Computed values

KCN2H in #8 | DFT-r2SCAN | static relative permittivity: 5.9
PbGa2Br8 in #12 | DFT-r2SCAN | maximum eigenvalue of the hole effective-mass tensor: 7.09 m_e | vertical energy spacing from the valence band edge to the next band below: 0.17 eV | minimum CB to CB+1 separation ΔE_min around the CBM: 0.36 eV | closest approach in energy of the top valence band to the next lower band around the VBM: 0.04 eV | average effective mass of the heavier carrier (r2SCAN): 3.77 m_e | max(me*, mh*)/min(me*, mh*) from r2SCAN mean effective masses: 4.41
Tc3Sn in #223 | a learned potential, on a structure that the potential relaxed and DFT didn't | volume after relaxation with a machine-learning interatomic potential instead of DFT: 15.57 A^3/atom | energy of formation ΔEf from a machine-learned interatomic potential at the geometry optimized with that potential rather than DFT: 0.194 eV/atom | MLIP energy above competing phases (MLIP-relaxed structure, no DFT relaxation): 229 meV per atom
BaSn2SeI4 in #140 | r2SCAN+rVV10 | V/N: 35.0 A^3/atom
CdSeO3 in #62 | Boltzmann equation in r2SCAN | average lattice thermal conductivity at 300 K (r2SCAN): 3.83 W/(m·K)
CaMg5Pd2 in #38, wavelength: 532, thickness: 10 | DFT-PBEsol | lowest principal plasma energy: 4.62 eV | second-largest principal plasma energy ħω_p as a fraction of the largest: 0.84 | spectral reflectance at 532 nm: 77 % | −ε′/ε″ (532 nm): 1.94 | CIE L*: 91 | CIELAB a*: -1
Hg5Sn3 in #63 | DFT-r2SCAN | calculated density: 9.26 g/cc | cohesion energy: 1.44 eV/atom | DOS(EF): 0.217 per eV per atom
Zr3TiN4 in #166 | DFT-r2SCAN | V/N: 11.4 A^3/atom
Li2B3N3Br2 in #150 | rev-vdW-DF2 | calculated minimum direct band gap: 3.73 eV
Mg2RhSb in #225 | r2SCAN, for the best-conducting or the mean polarisation | lowest plasmon energy for the most conductive or the average polarisation: 15.04 eV
BiGeSbO6 in #149 | DFT-r2SCAN | maximum eigenvalue of the hole effective-mass tensor: 0.80 m_e | vertical energy spacing from the valence band edge to the next band below: 1.47 eV | minimum CB to CB+1 separation ΔE_min around the CBM: 1.62 eV | closest approach in energy of the top valence band to the next lower band around the VBM: 1.25 eV
MgNiZnAl in F-43m | DFT-r2SCAN | formation energy from the elements: -0.15 eV/atom
CaIn2Te in #139, wavelength: 633, thickness: 10 | PBEsol, from the optical spectrum | intraband plasma frequency: 5.41 eV
BeNH in #129, carriers: electrons | PBEsol, with HSE06's band energies | acoustic phonon contribution to electron resistivity (to the nearest 5%): 60 % | electron density-of-states effective mass (HSE06): 0.55 m_e
VFeGe in #216 | DFT-r2SCAN | maximum magnetic moment on an individual atom: 2.08 μB | magnetic polarization J: 0.24 T | absolute DOS spin polarization at EF: 51 %
BaMgSbH in #129 | DFT-r2SCAN | calculated Kane parameter Ep for the transition across the lowest direct bandgap: 0.00 eV | calculated absorption onset offset E_onset − Eg: 0.46 eV
Li2TiS3 in #44 | at 0 K, r2SCAN+rVV10 | largest linear electro-optic coefficient at constant strain: 23.88 pm/V | constant-strain EO figure of merit n³r in the most favorable direction: 635.6 pm/V | maximum clamped n³r/ε (ε along the applied field): 21.34 pm/V
K2BaBiH in #123 | DFT-r2SCAN | V/N: 32.5 A^3/atom
NaBaAu4 in #191 | DFT-r2SCAN | calculated density: 10.72 g/cc | energy relative to the most stable decomposition products: 51 meV per atom | cohesion energy: 3.35 eV/atom | DOS(EF): 0.24 per eV per atom
La2Bi3Te3I9 in Cm | HSE06+D3 | magnetic moment per atom: 0.00 Bohr magnetons per atom
PaIr3 in Pm-3m | DFT-PBEsol | electrical resistivity due to phonon scattering at 300 K along the least resistive direction: 5.86 μΩ·cm | electrical resistivity anisotropy ratio (max/min): 1.00 | resistivity due to phonon scattering at 77 K, calculated with Ziman's formula: 1.00 μΩ·cm | phonon-limited (1/ρ)(dρ/dT) at T = 300 K: 0.35 % per K | electron momentum relaxation time at 300 K (Drude model): 24.8 fs | ħω_p (PBEsol): 5.80 eV
NaTaSi2P4 in #160 | r2SCAN+rVV10 | calculated density: 4.29 g/cc | cohesion energy: 4.60 eV/atom | DOS(EF): 0.194 per eV per atom
LiAgY2S4 in #166 | DFT-HSE06 | calculated band gap: 2.94 eV
Ca2MnAs2 in #36 | r2SCAN, averaged at 300 K | avg. mh*: 1.66 m_e
Na3SnSb2 in Cmmm | r2SCAN+rVV10 | energy width ΔE of the transparent range above the lowest plasmon resonance: 0.00 eV | energy width of the hyperbolic regime: 1.82 eV | C* value in CIELAB colour space: 1 | CIE L*: 85 | CIELAB a*: -1 | CIELAB yellow-blue coordinate b*: -1
SrGaGe in #156 | anisotropic Eliashberg theory in PBEsol | anisotropic Eliashberg Tc: 7.7 K
Ca2CuPBr2 in #194 | r2SCAN+rVV10 | formation energy from the elements: -1.63 eV/atom
LiNi3Sn2 in #191 | DFT-r2SCAN | V/N: 16.3 A^3/atom
Ac2BeSnO6 in #148 | DFT-r2SCAN | V/N: 12.3 A^3/atom
BaAg2Au2Sb2 in #166 | DFT-r2SCAN | calculated band gap: 0.00 eV
K2PdTe2 in #71 | a fit to the RPA's screening (on r2SCAN's bands) | screening wave vector: 1.10 Å⁻¹
PbBeF4 in I41/a, temperature: 300 | Boltzmann equation in r2SCAN | average lattice thermal conductivity at 300 K (r2SCAN): 1.34 W/(m·K) | lowest directional κL at 300 K (r2SCAN, phonon BTE): 1.08 W/(m·K) | κL,max/κL,min at 300 K (r2SCAN, BTE): 1.35 | average relative linewidth ⟨Γ/ω⟩ at 300 K from the r2SCAN phonon Boltzmann equation: 6.5 % | wave-like tunneling fraction of the lattice thermal conductivity at 300 K from the Boltzmann transport equation with r2SCAN: 30 %